Calculated properties

[PBE+D3(BJ)] BiSbSe3 (space group R3m), uniaxial strain ∥ [11-20]: -1%: lattice constant a = 4.083 Å, unit-cell edge length c = 28.34 Å, mass density = 6.956 g/cc, ⟨dNN⟩ = 2.860 Å, smallest first-neighbour distance of selenium = 2.803 Å, longest Se bond length in the first coordination shell = 3.057 Å
[PBE] SiGe (space group R-3m), +3% uniaxial strain along [11-20], other dimensions held: wavenumber of the lowest-lying optical phonon at the Brillouin zone centre (negative if imaginary) = 83.84 cm^-1
[GW (G0W0@PBEsol)] GaAlN2 (space group P3m1), biaxial ε∥ = -3%, (0001) plane: theoretical band gap Eg = 3.80 eV
[PBEsol] Fe2SeTe (space group Pmmn), uniaxial strain ∥ [001]: -0.8%: N(E) within ~0.2 eV of EF = 0.988 states/eV per atom, spin polarization around the Fermi energy = -20.69 %, maximum local spin moment = 1.579 μB, ΔE vs. the undeformed cell = 0.411 meV atom⁻¹, stress along the uniaxial loading direction (positive for tension) = -0.996 GPa
[PBE] ZrSi4C5 (space group R3m) (remark: without LO-TO splitting): highest-frequency Γ mode without LO–TO splitting = 887 cm^-1
[LDA] Hf5SiN8 (space group I-4) (remark: doubtful): average electron effective mass = 1.35 m_e
[PBE] GeSSe, two-dimensional crystal (remark: doubtful): ionisation energy = 5.67 eV
[r2SCAN] TiMn2 (space group P63/mmc), (0001) plane strained biaxially by -2.25%, remaining dimensions unchanged: theoretical band gap Eg = 0.00 eV
[PBE] MnNi2Ge2 (space group Cmcm): N(E) within ~0.2 eV of EF = 0.436 states/eV per atom, spin polarization around the Fermi energy = 6.37 %, maximum local spin moment = 3.483 μB
[MACE-MPA-0 (machine-learned potential)] CdMn2Te3 (space group P3m1): atomic volume = 26.1 A^3/atom
[PBE] InGaAl2O6 (space group R3), -3% uniaxial strain along [11-20]: theoretical Eg (direct) = 2.925 eV
[vdW-DF-C09] Hf4Al2CN (space group P-3m1): theoretical band gap Eg = 0.00 eV